Calculated properties

Formula, Space group, System, Theory, Remark, Result
H⁻ formation via the gas-phase ion-pair process FeH + e → H⁻ + Fe⁺ + e, -, -, r2SCAN-D4//ωB97X-D3(BJ), not checked against measurements; a ground state's spin is unsure, thermochemical threshold at 0 K 9.36 eV
aqueous cleavage of the Si-O bond of Si(CH2SiH3)(OH)2-OSiH3 (a cluster model of a low-k film or a silane's monolayer) by F⁻, -, "3 added explicit waters, c(etchant) = 1 mol/L, along the associative path", PBE0-D3(BJ)/SMD//B3LYP-D4, this method missed its lab check; the change with temperature is unreliable, "log10 k (Eyring, per bond, k in s⁻¹, 80 °C, 1 M etchant) 0.9"
transition state for NH3 + Si(OCH3)(OSiH3)3 → CH3OH + Si(NH2)(OSiH3)3 in the gas phase, -, singlet path; second reactant: a molecular model of a methoxy group; surface modeled: silica, ωB97X-D3(BJ), -, magnitude of ν_imag 165 cm-1; overall charge on the first reactant's atoms by Hirshfeld (stockholder) partitioning 0.43 e
a single Ag adatom on Ti(0001), -, -, RPBE, the same calculation in r2SCAN+rVV10 missed its lab check on barriers, lowest hopping diffusion barrier 0.033 eV
Si(001)-(2×1) with no spectator adsorbates around the reaction site, -, "reaction SiHCl* → SiCl* + H* (decomposition of an adsorbed fragment; the group's H moves to a surface Si atom that is bonded to its site) bridging neighbouring atoms of two dimers in one row (Si and Si), 2.36 nm² surface cell", r2SCAN+rVV10, "a state with two lone dangling bonds may have a lower, spin-polarized form; its electronic state is in doubt", length of the newly formed H-Si bond in the product 1.49 Å
hexagonal indium nitride, -, "H_i, μi = μi(pure element) for every species", r2SCAN with HSE06 band edges, an unsure finite-size correction; not checked against measurements, E_form (EF at midgap) -0.53 eV; defect charge state q (EF at midgap) 1 e
the gas-phase reaction Al(CH3CH(CH2)CH3)2(N(CH3)2) → Al(CH3CH(CH2)CH2)(CH3CH(CH2)CH3) + HN(CH3)2, -, -, r2SCAN+rVV10//PBE0-D3(BJ), the same calculation in ωB97M-V missed its lab check on main-group barriers; the saddle lies below the separated products, "one-step enthalpy of activation, 298 K 148.2 kJ/mol"
low-density a-InGaZnO4 (ρ = 4.75 g/cm³), -, "O atom (bonded to 1 In, 2 Ga and 1 Zn; 2.92 Å from the defect) at an O vacancy holding one H (charge +1; as H on metal; the missing O was bonded to 2 In and 1 Zn; nearest metals In at 2.1 Å, Zn at 2.5 Å, In at 2.6 Å, Zn at 2.9 Å and Zn at 3.7 Å)", r2SCAN meta-GGA, "not checked against measurements; a learned potential made the glass; without the cell's charged background, about 0.2 eV higher per unit of positive charge; with the core hole its sign may differ", "initial-state oxygen 1s core-electron binding energy minus its mean value in the film without defects 1.00 eV; O 1s binding energy shift in the initial-state approximation, relative to the same atom without the defect 0.35 eV"
the gas-phase reaction YCl2(OMe) → YCl2 + OMe, -, -, a collision-limit estimate on ωB97M(2)//PBE0-D3(BJ), not checked against measurements, upper limit of log10 k∞ (k∞ in s⁻¹) at 200 °C -36.3; upper limit of log10 k∞ (k∞ in s⁻¹) at 300 °C -26.9; upper limit of log10 k∞ (k∞ in s⁻¹) at 400 °C -20.3
gaseous SiH2(NCMe), -, name: (acetonitrile)dihydridosilicon, binary-encounter-Bethe (BEB) theory on Hartree-Fock orbitals with an ωB97M-V threshold, not checked against measurements, "σ_ion (total, electron impact, 50 eV) 10.8 Å²; σ_ion (total, electron impact, 70 eV) 10.9 Å²; σ_ion (total, electron impact, 100 eV) 10.3 Å²; σ_ion (total, electron impact, 200 eV) 7.81 Å²; σ_ion (total, electron impact, 500 eV) 4.45 Å²; σ_ion (total, electron impact, 1000 eV) 2.67 Å²"
Si dangling bond (backed by three O) with P in place of the Si near the interface of SiO2 on Si0.75Ge0.25(110) strained to Si, -, 4.3 Å into the a-SiO2 from interface 2, HSE06 hybrid DFT, one site in one model; shallow levels aren't counted, stable charge state across the Si0.75Ge0.25 band gap 0.00 e
"clean Si(001)-2x1, one subsurface Sb just under the site", -, "reaction SiH2Cl2(g) → SiHCl2* + H* (dissociative adsorption) at the two atoms of one dimer (bare Si and bare Si), 2.36 nm² surface cell", RPBE//r2SCAN+rVV10, r2SCAN+rVV10 missed its lab check on barriers, activation barrier from the adsorbed state 0.31 eV; saddle-point energy relative to the separated reactants 0.48 eV; reverse activation energy 1.90 eV; overall energy barrier (largest rise from any state to a later one) 0.48 eV
intermediate in the gas-phase exchange of ligands between AlF3 and BCl3 to give AlClF2 and BCl2F, -, "total spin 0, having both the existing and the new bonds", PBE0-D3(BJ)//ωB97X-D3(BJ), not checked against measurements, "enthalpy minus the summed enthalpies of the isolated reactants, all at 298 K -70.1 kJ/mol"
amorphous In-Ga-Zn oxide (In:Ga:Zn = 1:3:2), -, "Ga atom (neighbours O at 1.82, 1.85 and 1.86 Å; nearest metal Zn at 2.97 Å; 2.07 Å from the defect) with the most spin in its sphere at an O vacancy holding two H (charge +1; as one H on metal and a hydroxyl; the missing O was bonded to 2 Ga and 2 Zn; nearest metals Zn at 1.7 Å, Ga at 1.9 Å, Ga at 2.3 Å, Zn at 2.5 Å and Ga at 3.4 Å)", r2SCAN meta-GGA, not checked against measurements; a learned potential made the glass; it may ionize in a larger cell; this method's Ga and In couplings were 30 to 70% too small in two measured radicals; the isotropic part lacks core polarization; this form is never the stable one in HSE06, "A_iso(⁶⁹Ga) 1250 MHz; principal hyperfine parameter Aii(⁶⁹Ga), smallest by absolute value 1196 MHz; intermediate-magnitude ⁶⁹Ga A-tensor principal component 1197 MHz; largest-magnitude principal value of the ⁶⁹Ga hyperfine tensor 1359 MHz"
gaseous TiF4(CO), -, name: carbonyltetrafluorotitanium, r2SCAN-D4//ωB97X-D3(BJ), not checked against measurements, ionisation energy (vertical) 13.18 eV; electron affinity at the fixed neutral geometry 0.50 eV; adiabatic electron affinity EA_ad 1.14 eV; vertical detachment energy of the anion 1.94 eV
monoclinic HfO2, P21/c, "P on O's site, on the O site with 3 Hf neighbours at a mean 2.08 Å, net spin 0 μB at charge +3 and 1 μB at charge +2, in a metastable form at charge +3", r2SCAN + one-dimensional multiphonon theory with HSE06 coupling, "it has rearranged away from the named sites; one charge is never the lowest (negative U); one vibration describes it poorly; other routes probably dominate; depends on where the coupling is taken; such values missed their lab check badly, and real capture can be far faster", "electron trapping cross-section at 300 K, direct multiphonon mechanism, trap charge +3 before capture 8e-16 cm²"
"1st intermediate of aq. Hf-O cleavage by H2SO4 (Hf(OH)3-OHf(OH)3, cluster model for HfO2)", -, "3 further explicit waters, etchant at 1 mol/L, its parts already together, a path on which the metal first binds the new group; at this point: with the bond whole and a new group other than water on the metal", ωB97M-V/SMD//B3LYP-D4, -, WBI(Hf–O_leaving) 0.48; IAO-derived charge of the hafnium center 1.74 e; IAO charge on the leaving O -0.81 e
clean Ru(0001), -, "C atom (in C2H6N; bonded to 3 H and N; one of 4 alike) of the adsorbed product of the step Ti(NMe2)3* → Ti(NMe2)2* + NMe2* (earlier: Ti(NMe2)4 dissociates at its bond to NMe2), at a coverage of 0.99/nm²", r2SCAN ΔSCF on r2SCAN+rVV10 geometries, "its lab check passed, but had no case like this; the product may have lower forms", C 1s core-electron binding energy (CEBE) from EF on a scale anchored to one measured line 285.37 eV
cyclo-C(CH2CH3)CH2CH2CH2CH2 adsorbed on the Ni/Si-terminated NiSi(111) surface, -, -, rev-vdW-DF2, this method missed its lab check, E_form using CH4 gas and H2 gas as references 4.00 eV
"zinc- and tantalum-codoped wurtzite AlN, with 33.3% and 16.7% of cation sites occupied, respectively", -, "stress-free, single Al24Zn16Ta8N48 special quasirandom structure, collective polarization reversal through the hexagonal-BN-like intermediate", HSE06 on r2SCAN+rVV10 geometries, -, theoretical bandgap energy (at the transition state) 2.29 eV
gas-phase reaction HfEt → Hf + Et, -, -, ωB97M-V//PBE0-D3(BJ), not checked against measurements; spin-orbit coupling is treated only roughly, "bond dissociation energy at 298 K (as an enthalpy) 223.1 kJ/mol; ΔrG (298 K, 1 bar) 188 kJ/mol; ΔrG (500 K, 1 bar) 162 kJ/mol; ΔrG (700 K, 1 bar) 137 kJ/mol"
gas-phase dissociative electron attachment e⁻ + SiH3(dmae) → SiH2(dmae)⁻ + H, -, dmae: 2-dimethylaminoethoxo, PBE0-D3(BJ)//ωB97X-D3(BJ), not checked against measurements, thermochemical threshold at 0 K 2.58 eV
amorphous indium gallium zinc oxide with an atomic ratio of In:Ga:Zn = 1:1:4, -, "O atom (bonded to 1 In, 1 Ga and 2 Zn at 1.84 to 2.35 Å), undefected host, quenched structure no. 4", HSE06 on r2SCAN geometries, "such values missed their lab check; a learned potential made the glass; the sign means little, as η is near 1", nuclear quadrupole coupling constant C_Q of ¹⁷O -2.27 MHz
amorphous oxide of In and Zn in the atomic ratio 2:1, -, "O atom (bonded to 4 In; 3.14 Å from the defect) at interstitial H (charge -1; as H on metal; nearest metals In at 1.8 Å, In at 2.1 Å, In at 2.7 Å, Zn at 3.1 Å and Zn at 3.4 Å)", HSE06 on r2SCAN geometries, such values missed their lab check; a learned potential made the glass; usually not the lowest form at this charge, nuclear quadrupole coupling constant C_Q of ¹⁷O -1.88 MHz
zinc-blende SiGe, "F-43m, no. 216", "Co_Si, ordered alloy, lowest-energy configuration for each charge state", r2SCAN meta-GGA, not checked against measurements, "elastic dipole P at charge -2, Fermi level at the valence band maximum, with Pij = P δij (positive for expansion of the host) -0.3 eV"
a single Ir adatom on Co(0001), -, -, r2SCAN+rVV10, this method missed its lab check on barriers, lowest hopping diffusion barrier 0.055 eV
gaseous SiFCl, -, name: chlorofluorosilylene, B2GP-PLYP-D3(BJ)//ωB97X-D3(BJ), -, ionisation energy (vertical) 10.44 eV; ionization energy (adiabatic) 9.99 eV; adiabatic electron affinity EA_ad 0.75 eV
reaction Rh(MeCp)(chd)* → Rh(MeCp)* + chd* on Rh(111), -, "chd: 1,3-cyclohexadiene", RPBE//rev-vdW-DF2, this method puts whole depositions too far uphill, ΔE_rxn (species adsorbed separately) -1.67 eV
a-TiO2 slab with 4.1 surface OH per nm², -, "reaction [C4H10O3P]H* + HfCl4 → [C4H10O3P]HfCl3* + HCl at a full inhibitor layer of butylphosphonic acid (bound by BuPO3H2 + OH* → PC4H10O3* + H2O; 3.4 per nm²), less one molecule per cell,, 1.46 nm² supercell", optB88-vdW//r2SCAN+rVV10, not checked against measurements; one patch of a glass that a learned potential made; the reference layer relaxed to a lower form; the separated products may be too high, energy of the separated products relative to the separated reactants -0.87 eV
gas-phase dissociative electron attachment e⁻ + Si(NHSiMe3) → Si⁻ + NHSiMe3, -, -, B2GP-PLYP-D3(BJ)//ωB97X-D3(BJ), not checked against measurements, thermochemical threshold at 0 K 3.37 eV
gaseous SiF2(OMe), -, name: difluoro(methoxo)silicon, CCSD(T)//ωB97X-D3(BJ), not checked against measurements, ionisation energy (vertical) 9.37 eV; ionization energy (adiabatic) 7.82 eV; electron affinity at the fixed neutral geometry 1.18 eV; adiabatic electron affinity EA_ad 2.04 eV; vertical detachment energy of the anion 2.96 eV
Mn on the Si site at the (011) twin boundary in C54 TiSi2, -, "one solute atom per 1.13 nm², Miller indices for the setting with short a, intermediate b and long c", RPBE, not checked against measurements, min E_seg vs. substitutional solute in bulk TiSi2 (E_seg < 0: segregation favored) -0.42 eV